Calculated properties

r²SCAN gives K$_2$AcScSe$_4$ (space group P2/m) a mean distance from the Sc site to its 6 nearest neighbours of 2.821 Å.

SevenNet-l3i5 (machine-learned potential) gives Sc$_2$InAl$_2$GaN$_6$ (space group Pm) a bulk modulus of 201 GPa.

GGA-PBEsol gives Cu$_2$MgSiO$_4$ (space group C2/m) (remark: without LO-TO splitting) a highest zone-center phonon of 768 cm-1.

r²SCAN predicts that RbAlIn$_2$I$_6$ (space group R3) has a lowest optical phonon at the zone centre (negative if imaginary) of 24.93 cm⁻¹.

HSE predicts that TiCoPdGa (space group I$\bar{4}$m2) (under 4 GPa pressure) has a volume of 13.1 Å³/atom.

GGA-PBEsol predicts that BeCdSi$_2$As$_4$ (space group I$\bar{4}$) has an elastic constant C13 of 54.52 GPa, an elastic constant C33 of 113.0 GPa, an elastic constant C44 of 54.68 GPa, a Poisson's ratio (Hill average) of 0.257, a longitudinal speed of sound in a polycrystal of 5.274 km/s and a transverse speed of sound in a polycrystal of 3.015 km/s.

LDA predicts that Ta$_5$Nb (space group Cmmm) has a calculated band gap of 0.00 eV.

r²SCAN gives HfZr$_4$WN$_6$ (space group P3m1) (remark: doubtful) a resistivity at 300 K of 92.0 μΩ cm.